1. AuZn$_2$Al [I$\bar{4}$m2, tetragonal]: DFT (PBEsol) (remark: without LO-TO splitting) highest zone-center phonon frequency 229 cm⁻¹
2. La$_2$Au [Fm$\bar{3}$m, cubic]: OFR2 density of states within about 0.2 eV of the Fermi level 1.743 states/eV per atom
3. CoSnF$_6$ [R$\bar{3}$, rhombohedral]: DD-r2SCANH largest spin moment on one atom 2.784 μB
4. Al$_2$CO [R$\bar{3}$m, rhombohedral], +2.25% (10$\bar{1}$0) biaxial strain: GW (G0W0@r2SCAN) calculated smallest direct gap 1.836 eV
5. alpha-Ti [P63/mmc], +1% uniaxial strain along [11-20], other dimensions held: AM05 lowest optical phonon at the zone centre (negative if imaginary) 128.9 cm⁻¹
6. CdN$_6$ [C2, monoclinic]: DFT (r2SCAN) (remark: doubtful: two programs disagree under PBEsol) lattice constant a 13.95 Å, lattice constant b 5.420 Å, lattice constant c 5.435 Å, longest distance from Cd to its first shell of neighbours 2.592 Å
7. Ba2GdTaO6 [Fm-3m], on the lattice of Ba2ScTaO6: DD-r2SCANH calculated band gap 5.4 eV
8. NaCd$_2$InSe$_2$S$_2$ [Fmm2, orthorhombic]: DFT (PBEsol) (remark: doubtful) static dielectric constant 9
9. LuRu3B [Pm-3m]: mBEEF formation energy -0.3 eV per atom
10. TiFe2Sn [Fm-3m], on the lattice of TiRu2Sn: DFT (PBEsol) (remark: doubtful) net magnetic moment 0.5 μB per atom
11. In$_3$BN$_2$P$_2$ [P$\bar{4}$m2, tetragonal]: DFT (r2SCAN) density of states within about 0.2 eV of the Fermi level 0.094 states/eV per atom, shear modulus (Hill average) 53.88 GPa, Young's modulus (Hill average) 140.2 GPa, elastic constant C11 189.2 GPa, elastic constant C12 60.24 GPa, elastic constant C13 92.83 GPa
12. SrCaMgGa [F$\bar{4}$3m, cubic]: DFT (LDA) formation energy -0.2 eV per atom